Simulation summary

Calculations on the yttrium-zirconium pair (Y_Al–Zr_Al) in AlN (charge 0, spin 1/2, about Cs symmetry, nucleus: Al with 4 N at 1.87 to 1.93 Å, 3.0 Å from the atom with the most spin) with HSE06 (remark: the isotropic part lacks core polarization) yield an isotropic ²⁷Al HFCC of 28.8 MHz and a b(²⁷Al) = (A∥ − A_iso)/2 of 0.90 MHz.
With ωB97M-V/SMD//B3LYP-D4, we obtain for the intermediate in the aqueous cleavage of the Ti-O bond of Ti(OH)3-OTi(OH)3 (a cluster model of TiO2) by F⁻ (1 further explicit water, etchant at 1 mol/L, a path on which the metal first binds the new group; at this point: with the bond whole and a new group other than water on the metal) a Ti-O Wiberg bond order (bond to the leaving group) of 0.77, an IAO net charge q(Ti) of the central atom of 1.46 e, an IAO charge on the leaving O of -0.80 e and a new-bond Ti–F Wiberg index of 0.67.